Simulation summary

## Y5GaS4 (Cmcm)
PBEsol results
density: 5.11 g/cm³
energy above competing phases: 11 meV/atom
states at Fermi level: 0.53 per eV per atom

## zinc-blende BeS (F-43m, No. 216)
r2SCAN results
density: 2.36 g/cm³
energy above competing phases: -1222 meV/atom
cohesive energy: 4.60 eV/atom
measured: density = 2.36 g/cm³ (cubic, 298 K), cohesive energy = 824 kJ/mol, or 4.27 eV per atom (heats of formation)

## V₃NdCa₄O₁₃ (P-3, No. 147)
r2SCAN+U results
density: 3.78 g/cm³
energy above competing phases: 16 meV/atom

## Hf6Pd4Pt3Ge4As3 (R3)
r2SCAN results
density: 10.91 g/cm³
energy above competing phases: 133 meV/atom
cohesive energy: 5.62 eV/atom
states at Fermi level: 0.28 per eV per atom

## tetragonal Rh₂CuO₄
r2SCAN+U results
density: 7.24 g/cm³
energy above competing phases: 26 meV/atom
states at Fermi level: 0.23 per eV per atom

## NiNbP (Pnma, No. 62)
r2SCAN results
density: 7.86 g/cm³
energy above competing phases: -28 meV/atom
cohesive energy: 5.74 eV/atom
states at Fermi level: 0.17 per eV per atom

## SrCaBi2 (P-6m2)
r2SCAN+rVV10 results
density: 6.17 g/cm³
energy above competing phases: 18 meV/atom
cohesive energy: 3.28 eV/atom
states at Fermi level: 0.25 per eV per atom

## Sc₂NaTe₄ (R-3m, No. 166)
r2SCAN+rVV10 results
density: 5.04 g/cm³
cohesive energy: 4.04 eV/atom
states at Fermi level: 0.363 per eV per atom

## K₃PO₄ (Pnma, No. 62)
r2SCAN results
density: 2.75 g/cm³
energy above competing phases: -182 meV/atom
cohesive energy: 4.55 eV/atom
measured: density = 2.564 g/cm³ (orthorhombic, 290 K, listed as specific gravity)

## K₃GeTe₃ (C2/c, No. 15)
r2SCAN+rVV10 results
density: 3.70 g/cm³
energy above competing phases: -48 meV/atom
cohesive energy: 3.00 eV/atom

## Th2Mg3Bi3 (P63/mcm)
r2SCAN+rVV10 results
density: 8.26 g/cm³
cohesive energy: 3.52 eV/atom
states at Fermi level: 0.737 per eV per atom

## Pd₂V₄C₃ (R-3m, No. 166)
r2SCAN results
density: 7.68 g/cm³
energy above competing phases: 45 meV/atom
cohesive energy: 6.01 eV/atom
states at Fermi level: 0.65 per eV per atom

## CuPt₅As (P4/mmm, No. 123)
r2SCAN+rVV10 results
density: 17.22 g/cm³
energy above competing phases: 44 meV/atom
cohesive energy: 5.56 eV/atom
states at Fermi level: 0.67 per eV per atom

## MgTiNb7Ge4C6 (Pm)
r2SCAN results
density: 6.55 g/cm³
energy above competing phases: 69 meV/atom
cohesive energy: 6.46 eV/atom
states at Fermi level: 0.37 per eV per atom

## Sb2O5 (C2/c)
r2SCAN results
density: 6.65 g/cm³
energy above competing phases: -127 meV/atom
cohesive energy: 4.17 eV/atom
measured: density = 6.7 g/cm³, cohesive energy = 4.2 eV per atom

## RhBi3 (Pnma)
r2SCAN results
density: 10.93 g/cm³
cohesive energy: 3.19 eV/atom
states at Fermi level: 0.53 per eV per atom
measured: density = 11.34 g/cm³ (powder, 293 K, annealed at 250 C, immersion in CCl4)

## Mn₃NaSi₃ (P6₃/m, No. 176)
r2SCAN results
density: 4.48 g/cm³
energy above competing phases: 403 meV/atom
cohesive energy: 3.42 eV/atom
states at Fermi level: 0.28 per eV per atom

## Ir₂RhRe (Cmcm, No. 63)
r2SCAN results
density: 19.83 g/cm³
energy above competing phases: 55 meV/atom
cohesive energy: 6.89 eV/atom
states at Fermi level: 0.87 per eV per atom

## ZnRu₃Ge₂ (Cmmm, No. 65)
r2SCAN results
density: 10.56 g/cm³
energy above competing phases: 44 meV/atom
cohesive energy: 4.86 eV/atom
states at Fermi level: 0.73 per eV per atom

## In₂Pt₂K (I4/mmm, No. 139)
r2SCAN+rVV10 results
density: 9.44 g/cm³
energy above competing phases: 66 meV/atom
cohesive energy: 4.12 eV/atom
states at Fermi level: 0.50 per eV per atom

## RbV3O8 (P21/m)
r2SCAN results
density: 3.66 g/cm³
energy above competing phases: -8 meV/atom
cohesive energy: 5.65 eV/atom

## VTlO₃ (P-1, No. 2)
r2SCAN results
density: 5.81 g/cm³
energy above competing phases: 5 meV/atom
cohesive energy: 5.15 eV/atom
measured: VTlO3 (Pbcm): density = 6.09 g/cm³ (290 K)

## GaVTiC (P6₃mc, No. 186)
r2SCAN results
density: 5.96 g/cm³
energy above competing phases: -6 meV/atom
cohesive energy: 5.68 eV/atom
states at Fermi level: 0.38 per eV per atom

## CoHoGe₂ (Cmcm, No. 63)
r2SCAN results
density: 8.88 g/cm³
energy above competing phases: 16 meV/atom
states at Fermi level: 0.41 per eV per atom

## ZrK₂O₃ (C2/m, No. 12)
r2SCAN results
density: 3.89 g/cm³
energy above competing phases: -28 meV/atom
cohesive energy: 5.34 eV/atom
measured: ZrK2O3 (Pnma): density = 3.3 g/cm³ (single crystal, X-ray density, X-ray diffraction)

## CdBaO (P4/nmm, No. 129)
r2SCAN results
density: 6.68 g/cm³
energy above competing phases: 103 meV/atom
cohesive energy: 3.72 eV/atom
states at Fermi level: 0.16 per eV per atom

## CrCuO₄ (Imma, No. 74)
r2SCAN+U+rVV10 results
density: 4.27 g/cm³
energy above competing phases: 36 meV/atom

## Hf₇IO₁₆ (P1, No. 1), spin polarisation off
r2SCAN results
density: 9.86 g/cm³
cohesive energy: 7.06 eV/atom

## HgAg₂Pt₂ (I4/mmm, No. 139), spin polarisation off
r2SCAN results
density: 15.84 g/cm³
cohesive energy: 3.52 eV/atom
states at Fermi level: 0.32 per eV per atom

## NaOH·H₂O (P2₁/c, No. 14)
r2SCAN+rVV10 results
density: 1.90 g/cm³
energy above competing phases: -12 meV/atom
cohesive energy: 3.60 eV/atom
measured: NaOH(H2O)1 (orthorhombic, Pbca): density = 1.72 g/cm³

## Al₂Sc₄O₉ (P-3c1, No. 165)
r2SCAN results
density: 3.96 g/cm³
energy above competing phases: 80 meV/atom
cohesive energy: 6.84 eV/atom

## 2H-NbSe2 (P63/mmc), no spin
r2SCAN results
density: 6.02 g/cm³
cohesive energy: 4.82 eV/atom
states at Fermi level: 0.937 per eV per atom
measured: NbSe2 (hexagonal, P63/mmc): density = 6.3 g/cm³ (298 K)